| Formula | Space group | Case | Functional | Remark | Energy of formation [eV per atom] |
|---|---|---|---|---|---|
| Al3NAsSb | P3m1 | - | PET-MAD-S 1.6 (machine-learned potential) | - | -0.3 |
| gallium selenide (GaSe) | - | sheet | DFT-PBE | - | -0.6 |
| LiNa₂SbO₄ | P6̄m2 | - | DFT-PBE | - | -1.3 |
| strontium zirconium titanium oxide Sr₂ZrTiO₆ | P4/mmm | - | optB88-vdW | doubtful: it includes the strain energy of another functional's geometry | -3.6 |
| aluminum niobium carbide Al₃Nb₃C₄ | P3m1 | - | DFT-PBEsol | - | 0.1 |
| sodium lanthanum zirconium oxide NaLaZr₂O₆ | I4̄2m | - | DFT-PBEsol | - | -3.2 |
| TaMo intermetallic | Cmmm | - | DFT-r2SCAN | doubtful: it includes the strain energy of another functional's geometry | -0.1 |
| PbZnSe2 | P-6m2 | - | r2SCAN+rVV10 | - | -0.5 |